Simulation summary

Compound & Case & Functional & Distance between Li and its nearest neighbor P in the +1 charge state [angstrom] & Li off-site displacement, q = +1 [angstrom] & Distance between Li and its nearest neighbor P in the 0 charge state [angstrom] & Li off-site displacement, q = 0 [angstrom] & Distance between Li and its nearest neighbor P in the -1 charge state [angstrom] & Li off-site displacement, q = -1 [angstrom] \\
\hline
zinc-blende AlP & substitutional Li on the Al site & DD-RSH-CAM & 2.54 & 0.08 & 2.40 & 0.07 & 2.36 & 0.04 \\